At the DFT-HSE06 level, the (001) surface of K4InBr5 (I4/m) (13.1 Å film) shows a mean nearest-neighbour distance of 3.249 angstrom, a geometric slab thickness excluding atomic radii of 10.20 angstrom and a minimum atomic pair distance r_min of 3.046 angstrom. According to DFT-HSE06, Ag4InSc5 (P4/mmm, No. 123) (remark: doubtful: it includes the strain energy of another functional's geometry) has an enthalpy of formation of -0.34 eV atom⁻¹. At the HSE12s level, an isolated sheet of Hf2S10SnTi2 (C2/m, No. 12) (2 layers) shows a calculated lowest direct band-gap energy E_dir of 1.723 eV and a hole effective mass (harmonic mean over directions) of 0.334 m0. According to DFT-HSE06, HfRuCoAl (F-43m) (remark: doubtful: it includes the strain energy of another functional's geometry) has an enthalpy of formation of -0.73 eV atom⁻¹. According to MACE-MPA-0 (machine-learned potential), a neutral Au antisite on the Ge site in AuBaGe (P63/mmc, No. 194) (24-atom cell, from the pure elements) has an E_f of -0.06 eV. At the DFT-r2SCAN level, Sn3Pb3O8 (Pm) shows a D_calc of 7.620 g/cm³, a mean nearest-neighbour distance of 2.195 angstrom, a length of lattice vector a of 7.258 angstrom, a lattice constant b of 3.420 angstrom, a lattice parameter c of 9.710 angstrom and a β angle of the conventional unit cell of 91.03 deg. At the r²SCAN-L level, WVO4 (I41md) shows a D(E) averaged from about 0.4 eV below to about 0.4 eV above EF of 0.382 states/eV per atom. According to HSEsol, Zr at the Nb position (site 1 of 2) in IrNb (Pmma, No. 51) (1 in 12) has a D(E) averaged from about 0.4 eV below to about 0.4 eV above EF of 0.673 states/eV per atom. At the DFT-HSE06 level, N substituting for C (4-fold site) in GeSi3C3Sn (Amm2) (1 in 12) shows a ΔE_sub of -1.27 eV. According to DFT-r2SCAN, a neutral Zn-on-Ge antisite (3-fold site) in CaZnGe (P31m) (27-atom cell, from the pure elements) has an E_f of 1.44 eV. At the HISS level, an AuCoNa2O4(010) slab (Amm2, No. 38) (7.2 Å film) (remark: not the ground state) shows an electron affinity of 2.72 eV. At the DFT-r2SCAN level, Cr at the Ga position in L12 Fe3Ga (1 in 8) (remark: doubtful) shows a D(E) averaged from about 0.4 eV below to about 0.4 eV above EF of 0.534 states/eV per atom, a spin polarization around the Fermi energy of -49.61 %, a net spin magnetic moment per cell of 54.78 Bohr magnetons and a max. atomic spin moment ms of 3.389 Bohr magnetons.